Calculated properties

Compound & Symmetry & Case & Method & Remark & Electron effective mass m* [mₑ] \\
\hline
LaY$_3$O$_6$ & #8 & - & GGA-PBEsol & doubtful & 1.04 \\
Be$_2$ZnF$_6$ & #21 & (001) biaxial strain, ε = +1.6% & GGA-PBEsol & - & 0.79 \\